SevenNet-l3i5 (machine-learned potential) run on CuYOS in R-3m, rhombohedral finished: lowest zone-center optical phonon frequency (negative if imaginary) = 79.12 cm⁻¹
MACE-MPA-0 (machine-learned potential) run on AlZr2 in I4/mcm, tetragonal, uniaxially strained by +1.5% along [100] finished: lowest zone-center optical phonon frequency (negative if imaginary) = 40.07 cm⁻¹
DFT-PBEsol run on Ca3PBr3 in Pm-3m finished: lowest zone-center optical phonon frequency (negative if imaginary) = 37.72 cm⁻¹, direction-averaged optical dielectric constant = 5.191, static refractive index n(0) averaged over directions = 2.278, extraordinary minus ordinary refractive index = 0.000
HSE03 run on L10 NiFe in P4/mmm (remark: doubtful: it relaxed to a cell whose proportions differ from the given one's by over 8%) finished: lowest zone-center optical phonon frequency (negative if imaginary) = 216.5 cm⁻¹
MACE-MPA-0 (machine-learned potential) run on L12 ZrPt3 in Pm-3m, -1.5% biaxial strain in the (001) plane finished: lowest zone-center optical phonon frequency (negative if imaginary) = 108.6 cm⁻¹
DFT-r2SCAN run on CsPSSe2 in Immm, orthorhombic, uniaxially strained by +0.8% along [100] finished: lowest zone-center optical phonon frequency (negative if imaginary) = 28.17 cm⁻¹
DFT-PBEsol run on SnHfSi2CGe3 in Cm, monoclinic finished: lowest zone-center optical phonon frequency (negative if imaginary) = 56.59 cm⁻¹
DFT-r2SCAN run on ZnAl2O4 spinel in Fd-3m, -2.25% uniaxial strain along [111] finished: lowest zone-center optical phonon frequency (negative if imaginary) = 194.3 cm⁻¹, direction-averaged optical dielectric constant = 3.215, static refractive index n(0) averaged over directions = 1.793, extraordinary minus ordinary refractive index = -0.015; vs experiment: unstrained ZnAl2O4 (spinel, Fd-3m): refractive index 1.805 (at 589 nm, artificial)
PET-OMat-S (machine-learned potential) run on Fe2O3 in R-3c, rhombohedral finished: lowest zone-center optical phonon frequency (negative if imaginary) = 167.9 cm⁻¹
DFT-PBEsol run on Sn2ZnLu in P4/nmm, tetragonal finished: lowest zone-center optical phonon frequency (negative if imaginary) = 47.82 cm⁻¹
DFT-r2SCAN run on Hf2YN3 in P-3m1, trigonal, uniaxially strained by -2% along [0001] finished: lowest zone-center optical phonon frequency (negative if imaginary) = 104.1 cm⁻¹
rVV10 run on SnZrHfSe6 in P312, trigonal, -1% isotropic strain within the (0001) plane finished: lowest zone-center optical phonon frequency (negative if imaginary) = 33.41 cm⁻¹
DFT-PBEsol run on Zn4BeS3Te2 in R3m, rhombohedral, +1% isotropic strain within the (10-10) plane finished: lowest zone-center optical phonon frequency (negative if imaginary) = 33.55 cm⁻¹
DFT-PBEsol run on AgZnSr2P2 in P-6m2, hexagonal finished: lowest zone-center optical phonon frequency (negative if imaginary) = 74.22 cm⁻¹
PET-OMAD-S (machine-learned potential) run on HfW3 in P4/mmm finished: lowest zone-center optical phonon frequency (negative if imaginary) = 120.4 cm⁻¹
DFT-PBEsol run on YScSe3 in P21/m, monoclinic finished: lowest zone-center optical phonon frequency (negative if imaginary) = 42.76 cm⁻¹
DFT-PBEsol run on CdSiN2 in I-42d, tetragonal, under an applied pressure of 10 GPa finished: lowest zone-center optical phonon frequency (negative if imaginary) = 128.8 cm⁻¹, direction-averaged optical dielectric constant = 5.657, static refractive index n(0) averaged over directions = 2.378, extraordinary minus ordinary refractive index = -0.066
PET-OMat-S (machine-learned potential) run on HfNb2O4 in I41/amd, on the lattice of HfV2O4 (remark: doubtful: this method may have relaxed the cell to another structure than the given one) finished: lowest zone-center optical phonon frequency (negative if imaginary) = -259.6 cm⁻¹
PET-OMat-S (machine-learned potential) run on Ag2HgSiS2Se2 in Fmm2 finished: lowest zone-center optical phonon frequency (negative if imaginary) = 18.43 cm⁻¹
MACE-MPA-0 (machine-learned potential) run on Zn2AgBa in Fm-3m, cubic finished: lowest zone-center optical phonon frequency (negative if imaginary) = 43.01 cm⁻¹
DFT-PBEsol run on Ca4HfGe3O12 in P-1 finished: lowest zone-center optical phonon frequency (negative if imaginary) = 116.9 cm⁻¹, direction-averaged optical dielectric constant = 4.449, static refractive index n(0) averaged over directions = 2.109
SevenNet-0 (machine-learned potential) run on Mn5Si in R32, rhombohedral finished: lowest zone-center optical phonon frequency (negative if imaginary) = -95.55 cm⁻¹
DFT-r2SCAN run on Ti3Zr3Ge2As in P-62m, hexagonal, +2% isotropic strain within the (0001) plane finished: lowest zone-center optical phonon frequency (negative if imaginary) = 133.2 cm⁻¹
MACE-MPA-0 (machine-learned potential) run on SnSc2SiO7 in Cm, monoclinic finished: lowest zone-center optical phonon frequency (negative if imaginary) = 61.58 cm⁻¹
DFT-r2SCAN run on cubic FeBaO3 in Pm-3m, cubic, -1.2% isotropic strain within the (111) plane finished: lowest zone-center optical phonon frequency (negative if imaginary) = 116.2 cm⁻¹
PET-MAD-S 1.6 (machine-learned potential) run on Sc4As3S in Cmmm, orthorhombic finished: lowest zone-center optical phonon frequency (negative if imaginary) = 102.0 cm⁻¹
DFT-PBEsol run on Sn2ZrHfAs2 in P4mm, tetragonal finished: lowest zone-center optical phonon frequency (negative if imaginary) = 44.82 cm⁻¹, e-ph resistivity at 300 K (I ∥ ab) = 24.48 μΩ-cm, ρph(300 K) along c = 54.66 μΩ-cm, electron-phonon coupling strength λ = 0.661, conduction-electron mean free path at 300 K = 5.281 nm
HSE12s run on TaNbV4 in F-43m finished: lowest zone-center optical phonon frequency (negative if imaginary) = 171.0 cm⁻¹
DFT-r2SCAN run on In2TeS in Pmn21, orthorhombic, uniaxially strained by -1% along [001] finished: lowest zone-center optical phonon frequency (negative if imaginary) = 32.77 cm⁻¹, direction-averaged optical dielectric constant = 9.520, static refractive index n(0) averaged over directions = 3.086
PET-MAD-S 1.6 (machine-learned potential) run on Li2RaPbSe4 in I-42m finished: lowest zone-center optical phonon frequency (negative if imaginary) = 52.53 cm⁻¹
DFT-PBEsol run on ZnMg3O4 in Cmmm, orthorhombic finished: lowest zone-center optical phonon frequency (negative if imaginary) = 156.4 cm⁻¹, lattice thermal conductivity (κxx + κyy + κzz)/3 at 300 K = 18.18 W/m-K, isotopically pure lattice thermal conductivity κ_pure at 300 K, averaged over x, y and z = 18.88 W/m-K
MACE-MPA-0 (machine-learned potential) run on Pb4Ge3Sn in P3m1, trigonal finished: lowest zone-center optical phonon frequency (negative if imaginary) = 14.51 cm⁻¹